r2SCAN predicts that BaGeN₂ (space group #64) has a highest polar LO phonon frequency of 880 cm-1.
r2SCAN+rVV10 gives MnGeSe₄ (space group #10) an average on-site IFC (Mn) of 172 N/m, an average on-site IFC (Ge) of 117 N/m and an average on-site IFC (Se) of 107 N/m.